{"formula": "NNa6Np2O7", "sg": "Cm, No. 8", "case": "pair arrangement: intermediate", "xc": "PBEsol", "total spin magnetic moment of the cell [μB]": 6, "maximum atom-resolved spin moment [μB]": 1.591}